Crystal & Space group & Case & Functional & Relaxation volume V_rel calculated with a supercell of 216 lattice sites [Å^3] \\
\hline
hexagonal Al5W & P6322 & V_Al defect, special position with point symmetry .2. and multiplicity 6 & r2SCAN & -3.9 \\